Calculated properties

At the PBEsol level, chromium(III) nitride (CrN) in Fm-3m, No. 225 (on the lattice of NbN) shows a magnetic moment of 1.42 μB per atom. According to LDA, Cr4CN3 in Cmmm, No. 65 has a magnetic moment of 0.64 μB per atom. According to RPBE, Pb2TiMnO6 in P4/mmm, No. 123 has a magnetic moment of 0.30 μB per atom. At the LDA (VWN) level, La2RuAlO6 in R-3, No. 148 (-0.5% uniaxial strain along [0001]) shows a magnetic moment of 0.09 μB per atom. At the rev-vdW-DF2 level, iron thiophosphate (FePS3) in C2/m, No. 12 (+2.4% biaxial strain in the (001) plane, other dimensions held) (remark: not the ground state) shows a magnetic moment of 0.00 μB per atom. At the HSE06 level, chromous iodide (CrI2) in P21, No. 4 (+4.5% biaxial strain in the (010) plane) shows a magnetic moment of 0.00 μB per atom. At the MS2 level, RhCo in P-6m2, No. 187 (+1% biaxial strain in the (0001) plane) shows a magnetic moment of 1.29 μB per atom. According to PBE, La2FeNiGa4 in Amm2, No. 38 has a magnetic moment of 0.25 μB per atom. According to HSEsol, EuSnN2 in P3m1, No. 156 has a magnetic moment of 1.68 μB per atom. At the r2SCAN level, SrCo2As2 in I4/mmm, No. 139 (+4.5% shear strain between [001] and [110]) shows a magnetic moment of 0.24 μB per atom. At the PBE level, Pt3Ni in Pm-3m (on the lattice of Fe3Ni) shows a magnetic moment of 0.14 μB per atom. At the PBE+U level, Ba4VO6 in R-3c, No. 167 shows a magnetic moment of 0.09 μB per atom. According to B3LYP, nickel thiogallate (NiGa2S4) in C2/m, No. 12 has a magnetic moment of 0.00 μB per atom. At the optB88-vdW level, CoCuNi in P3m1 shows a magnetic moment of 0.68 μB per atom. At the PBEsol level, BiVTe4 in Cmmm, No. 65 (at 0.5 GPa) shows a magnetic moment of 0.14 μB per atom. At the PBEsol level, FePtNi6 in P4/mmm, No. 123 shows a magnetic moment of 0.84 μB per atom.